DFT-PBE gives zinc metagermanate ilmenite (remark: doubtful: it includes the strain energy of another functional's geometry) a formation energy per atom of -1.53 eV/atom.
EAM (force field) predicts that CuAu-type NiPt has an isotropic shear modulus μ (Hill approximation) of 57.15 GPa, an isotropic Young's modulus in the Voigt–Reuss–Hill (VRH) scheme of 157.5 GPa, a C11 of 301.0 GPa, a C12 of 155.1 GPa, a C13 of 195.6 GPa and a C33 of 239.7 GPa.
DFT-PBE predicts that trigonal CaNbAsO6 (P312, #149) (using the PbNbAsO6 cell parameters) has an average nearest-neighbor distance of 1.980 Å and a mean Ca-site bond distance (CN = 6) of 2.562 Å.
HSE03 gives tetragonal SrCd2PAs (P4mm, #99) a theoretical minimum direct band gap of 1.276 eV.
DFT (LDA) gives trigonal GaAl2As2Bi (P3m1, #156) a formation energy per atom of -0.22 eV/atom.
DFT-PBEsol gives rhombohedral cadmium metastannate (CdSnO3) (R32, #155) (+1.5% (11-20) biaxial strain) a theoretical bandgap of 0.27 eV. Measurements on unstrained CdSnO3 (perovskite) find a band gap of 3.0 eV.
PW91 predicts that monoclinic HfO2 (P21/c) (remark: doubtful: it includes the strain energy of another functional's geometry) has a formation energy per atom of -3.54 eV/atom. Measurements on HfO2 (P21/c) find a formation enthalpy of -1144.7 kJ/mol (monoclinic, 298 K).
rev-vdW-DF2 predicts that trigonal Si3H (P-3m1, #164) (+2% (0001) biaxial strain) has an energy difference ΔE with respect to the unstrained lattice of 8.092 meV per atom and a ⟨σ∥⟩ (tension positive) of 3.532 GPa.
HSE06@PBE predicts that orthorhombic Cs2AuGaCl6 (Pmn21, #31) (at a pressure of 4 GPa) has a theoretical minimum direct band gap of 2.209 eV.
DFT (r2SCAN) predicts that tetragonal Fe5Pt2Ni3 (P4/mmm, #123) has a N(E) within ~0.2 eV of EF of 0.635 states/eV per atom, a degree of spin polarisation around EF of -54.42 % and a max. atomic spin moment ms of 3.076 μ_B.
MACE-MPA-0 (machine-learned potential) predicts that rhombohedral PdFe (R-3m, #166) has a bulk elastic modulus of 164 GPa.
DFT-PBE predicts that tetragonal bilayer calcium ruthenate (Ca3Ru2O7) (I4/mmm, #139) has an atomic volume of 12.5 Å3/atom.
DFT-PBE gives YSc2GaN4 (P4/mmm) (-1.5% biaxial strain in the (001) plane) (remark: doubtful: the gap is so narrow that the bands may be inverted) a directionally averaged hole effective mass (harmonic mean) of 0.319 m0.
HSE06@PBE predicts that α-lithium aluminum hexahydride (ε_[0001] = +1%, uniaxial) has a theoretical minimum direct band gap of 4.900 eV.
HSE06@PBE gives In3Al2BN6 (Cm) a theoretical bandgap of 2.01 eV.
DFT (LDA) gives monoclinic ZrSnO4 (C2, #5) (+1% (001) biaxial strain) (remark: doubtful) a directionally averaged hole effective mass (harmonic mean) of 4.222 m0.